crystal & case & method & remark & result \\
\hline
a-GeS$_{2}$ & one Cl2 molecule, at the bottleneck in one periodic cell, closest contact 2.83 Å between Cl of the gas and S of the glass, opening centred 2.57 Å from the nearest atom of the undisturbed structure & r2SCAN+rVV10 & a learned potential made the glass; for the intact gas, which may also react with the glass & jump distance 1.0 Å; maximum displacement of any glass atom between the initial and final states of the hop 0.5 Å; E$_{TS}$ − E(shallower site) for that single hop at coarser settings 0.38 eV; single-hop migration barrier from the deeper site (coarser settings) 0.43 eV \\
amorphous 2:1:3 indium-gallium-zinc oxide & O atom (bonded to 2 In and 1 Zn; 3.83 Å from the defect) at an O vacancy holding one H (charge +1; as H on metal; the missing O was bonded to 3 In; nearest metals In at 2.1 Å, In at 2.2 Å, In at 2.6 Å, Ga at 2.7 Å and Ga at 3.2 Å) & r²SCAN & such values missed their lab check; a learned potential made the glass & electric quadrupole coupling constant C_Q of the O-17 nucleus 4.60 MHz; quadrupole asymmetry parameter η 0.65 \\
the first transition state in the aqueous cleavage of the Ge-O bond of Ge(OH)3-OGe(OH)3 (a cluster model of GeO2) by F⁻ & 4 further explicit waters, etchant at 1 mol/L, associative path; at this point: Ge-F forms & ωB97M-V/SMD//B3LYP-D4 & - & WBI of the Ge–O bond to the leaving group 0.73; intrinsic atomic orbital partial charge on the central germanium atom 1.74 e; partial charge on the leaving oxygen from intrinsic atomic orbital analysis -0.94 e; WBI of the forming Ge–F bond 0.20 \\
AlN(0001) with OH on three in four of the top Al atoms and H$_{2}$O on the rest & recoil ejection of N from the surface, 16.32 eV N recoil perpendicular to and away from the surface, site 2.87 Å below the outermost atom, 4 N–Al surface bonds, cell area 1.00 nm², 0 K, one run & r2SCAN molecular dynamics & - & potential energy change at 41.99 fs 12.31 eV; potential energy change at 52.49 fs 12.69 eV; potential energy change at 62.86 fs 13.19 eV; potential energy change at 74.76 fs 13.66 eV; potential energy change at 85.64 fs 13.52 eV \\